Calculations on Ti4WNi3 (P4/mmm) with DFT-PBEsol yield a single-crystal elastic constant C33 of 227.8 GPa, a single-crystal elastic constant C44 of 59.91 GPa, a Voigt-Reuss-Hill Poisson ratio ν_VRH of 0.363, a polycrystalline P-wave velocity of 5.464 km s⁻¹, a transverse elastic wave velocity in the polycrystal of 2.530 km s⁻¹ and a Debye temperature derived from elastic moduli of 354.2 K.

With DFT-PBEsol, we obtain for TaNbCu3In3 (P4mm) a single-crystal elastic constant C33 of 169.9 GPa, a single-crystal elastic constant C44 of 44.23 GPa, a Voigt-Reuss-Hill Poisson ratio ν_VRH of 0.324, a polycrystalline P-wave velocity of 4.371 km s⁻¹, a transverse elastic wave velocity in the polycrystal of 2.229 km s⁻¹ and a Debye temperature derived from elastic moduli of 290.4 K.

Calculations on Zr4AlC2Sb (#187) with DFT-PBEsol yield a single-crystal elastic constant C33 of 240.4 GPa, a single-crystal elastic constant C44 of 99.79 GPa, a Voigt-Reuss-Hill Poisson ratio ν_VRH of 0.250, a polycrystalline P-wave velocity of 6.167 km s⁻¹, a transverse elastic wave velocity in the polycrystal of 3.559 km s⁻¹ and a Debye temperature derived from elastic moduli of 455.6 K.

Calculations on ordered HfS1.5Te0.5 (#156) with rVV10 yield a single-crystal elastic constant C33 of 42.64 GPa, a single-crystal elastic constant C44 of 9.76 GPa and a Voigt-Reuss-Hill Poisson ratio ν_VRH of 0.245.

Calculations on TiTaHfRu3 (#156) with DFT-PBEsol yield a single-crystal elastic constant C33 of 358.1 GPa, a single-crystal elastic constant C44 of 100.0 GPa, a Drude plasma energy ħω_p averaged over directions of 4.321 eV, an in-plane Drude plasma frequency of 4.179 eV, a Drude ħω_p (c-axis component) of 4.590 eV and a mean ρ_0 × λ over crystal directions of 13.23 10⁻¹⁶ Ω m².

Calculations on CaB2SiO6 (#148) with DFT-PBEsol yield a single-crystal elastic constant C33 of 169.3 GPa, a single-crystal elastic constant C44 of 51.24 GPa, a Voigt-Reuss-Hill Poisson ratio ν_VRH of 0.272, a polycrystalline P-wave velocity of 8.792 km s⁻¹, a transverse elastic wave velocity in the polycrystal of 4.917 km s⁻¹ and a Debye temperature derived from elastic moduli of 772.1 K.

Calculations on MgCdHgSe3 (P3m1) with DFT-PBEsol yield a single-crystal elastic constant C33 of 76.41 GPa, a single-crystal elastic constant C44 of 12.72 GPa, a Voigt-Reuss-Hill Poisson ratio ν_VRH of 0.366, a polycrystalline P-wave velocity of 3.492 km s⁻¹, a transverse elastic wave velocity in the polycrystal of 1.605 km s⁻¹ and a Debye temperature derived from elastic moduli of 177.8 K.

Calculations on LiCo2P2 (I4/mmm) with DFT-HSE06 yield a single-crystal elastic constant C33 of 325.6 GPa, a single-crystal elastic constant C44 of 65.72 GPa, a Voigt-Reuss-Hill Poisson ratio ν_VRH of 0.254, a polycrystalline P-wave velocity of 7.472 km s⁻¹, a transverse elastic wave velocity in the polycrystal of 4.291 km s⁻¹ and a Debye temperature derived from elastic moduli of 620.1 K.